crystal & case & theory & remark & result \\
\hline
hydrogen-passivated Si0.5Ge0.5(100)-2×1 surface (one H on each dimer atom) & S atom (in ClOS; bonded to O and Cl) of reacted SOCl2 (split into ClOS (on Si) and Cl (on Ge)), 0.82 nm⁻² coverage & r2SCAN ΔSCF on r2SCAN+rVV10 geometries & not checked against measurements; one random arrangement of the alloy; other products may be lower & initial-state part of the S 2p3/2 shift (relative to S bonded to O and 2 Cl in gaseous SOCl2) -3.01 eV \\
clean Si(100)-p(2×2) with buckled dimers & S atom (in FS; bonded to F, and to Si of the surface) of reacted SF4 (split into FS (on Si) and 3 × F (on Si)), 0.85 nm⁻² coverage & r2SCAN ΔSCF on r2SCAN+rVV10 geometries & not checked against measurements; other products may be lower & initial-state part of the S 2p3/2 shift (relative to S bonded to 4 F in gaseous SF4) -5.70 eV \\